rVV10 gives Al_In (site 2 of 2) in epsilon-InSe (1 in 16) a computed HOMO-LUMO gap of 0.000 eV. DFT (r2SCAN) gives Si_Sb (site 1 of 2) in MnCoSb [Fm3̄m, #225] (1 in 8) a mean density of states in a window of roughly ±0.4 eV centred on EF of 0.426 states/eV per atom, a spin polarization P close to the Fermi level of 14.35 %, a total magnetization of the cell of 34.85 μB and a maximum atom-resolved spin moment of 3.870 μB. PBEsol+DMFT gives Co₄ZnSi₃ [R3, #146] a largest long-lived d-shell local moment in the paramagnetic state of 0.242 μB, a maximum equal-time d-shell moment of 1.339 μB and a quasiparticle mass enhancement of 1.438. mTASK gives the (001) face of IrRh₈ [I4/mmm, #139] (3.8 Å film) a mean density of states in a window of roughly ±0.2 eV centred on EF of 1.967 states/eV per atom. DFT (r2SCAN) gives a neutral Al-on-Ga antisite (9-fold site) in Sc4Ga5Al [P4/m] (30-atom cell, from the pure elements) an E_f of 0.51 eV. r2SCAN+SOC gives the (100) face of BaAuIn₂Si [I4mm, #107] (9.2 Å film) a computed band-gap energy of 0.00 eV. hybrid DFT (HSE06) gives a neutral Se vacancy in MgPb3S3Se [R3m] (32-atom cell) a computed maximum gap around the Fermi energy of 0.698 eV and a computed HOMO-LUMO gap of 0.698 eV. r2SCAN+rVV10 predicts that the (100) face of CrFe₂Pd₈ [C2/m, #12] (13.2 Å film) (remark: not the ground state) has a net magnetic moment μ of 1.15 μ_B/atom.